[PBEsol] HfCuZn intermetallic (P-6m2), (11-20) surface, film 8.6 angstroms in thickness: calculated VBM–CBM gap = 0.00 eV